Simulation summary

CH3OH(ads) → CH3O(ads) + H(ads) on Ru(0001) at a F precoverage of 11.8 nm⁻², A = 1.02 nm²; harmonic transition-state theory on optB88-vdW//rev-vdW-DF2 (remark: the same calculation in rev-vdW-DF2 missed its lab check on clean surfaces' barriers; the barrier may be too high, as the path starts above the reactants' lowest state); base-10 logarithm of the forward reaction rate constant in s⁻¹ at 200 °C: -6.7; base-10 logarithm of the forward reaction rate constant in s⁻¹ at 300 °C: -3.1; base-10 logarithm of the forward reaction rate constant in s⁻¹ at 400 °C: -0.5; log10 of the reverse rate constant in s⁻¹ at 300 °C, per site at unit coverages: 5.1; log10(reaction probability per collision from the gas) at 300 °C, site blocking by the layer ignored: -7.7